First-principles data

formula	symmetry	system	experiment	theory	remark	total magnetic moment per atom [μ_B/atom]
Ba2MnWO6	C2/m, No. 12	cell parameters taken from Sr2MnWO6	-	r2SCAN	-	0.50
MnCr2PbSe6	R3, No. 146	-	-	HSE06	-	0.90
Ce2Pt4ZnSn3	P-4m2, No. 115	(110) biaxial strain, ε = -0.75%	-	PBEsol	-	0.17
PtPd3Fe4	I4/mmm, No. 139	ferromagnetic (100) planes stacked antiferromagnetically	-	rMS-RPBEl	-	0.00
L21 NbCo2Al	-	at a pressure of 2 GPa	NbCo2Al (Fm-3m) at ambient pressure: saturation moment per atom 0.338 μB (at 4.2 or 5 K)	PBEsol	doubtful: the smearing may have much effect on the result	0.50
TiMnCo4	F-43m, No. 216	(001) biaxial strain, ε = -1.5%	-	r2SCAN	doubtful	1.49
Cs2RbFeF6	I4/m, No. 87	ferromagnetic (001) planes stacked antiferromagnetically	-	PBEsol	-	0.00
Y2TiLi6	P6/mmm, No. 191	-	-	PBEsol	doubtful	0.23